## LaRhIn5 in P4/mmm, (100) surface, ending in 3 In over LaRhIn2
DFT-r2SCAN results
work function φ: 4.33 eV

## HfZrO4 in Pc, Ga on Hf's site next to Y on Hf's site, an ordered alloy
DFT-r2SCAN results
remark: the host may rearrange around Ga_Hf–Y_Hf(+1); the host may rearrange around Ga_Hf(+1)
pair binding energy for (Ga_Hf-Y_Hf)[+] from Ga_Hf[+] + Y_Hf[0] (energy cost of separating the pair): 0.43 eV

## Cd(H2PO3)2·H2O in P-1, (1-10) surface, ending in H (out of HO) over H, O (out of HO) and O
r²SCAN+rVV10 results
perpendicular relaxation of the outermost hydrogen atoms away from the slab's central plane: 0.08 angstrom

## LaCuMnSe₃ in P2₁/m, (101) slab, top layer Se, then Mn, from the bulk band edges
DFT-r2SCAN results
E_vac − E_CBM: 4.45 eV

## CoSF in P2/m, (110) slab, top layer F, then S
DFT-r2SCAN results
perpendicular relaxation of the outermost fluorine atoms away from the slab's central plane: -0.20 angstrom

## ZrGeTe₄ in Cmc2₁, Br_Te center, Wyckoff position 4a (0, 0.22, 0.42)
r²SCAN+rVV10 with HSE06 band edges results
(+/0) thermodynamic transition level above the valence band edge: 0.72 eV
donor ionization energy (+/0): 0.02 eV

## Na2BeSiO4 in P21/c, Mg on Na's site, site 4e at 0.0 0.21 0.11, in the growth that favours it most
r²SCAN with HSE06 band edges results
remark: further charges may be stable
formation energy E_f of the defect with charge +1 for a Fermi level at the top of the valence band: -3.69 eV
formation energy E_f of the defect with charge -1 for a Fermi level at the top of the valence band: 9.75 eV

## Fe₂NiPdN in P4/mmm, (110) slab, top layer 2 Fe, then NiPdN and, on the other side, top layer NiPdN, then 2 Fe
DFT-r2SCAN results
γ_avg: 2.09 J/m²
isotropic part of the mean tensile surface stress: 0.5 N/m